We ran ωB97X-D3(BJ) on the gas-phase protolysis SiH(CH3)(OH)2 + H2O → SiH(OH)3 + CH4 and found that its reaction entropy at 298 K and 1 bar is -9.8 J/(mol K) and its zero-point contribution to the reaction enthalpy is 2.3 kJ/mol.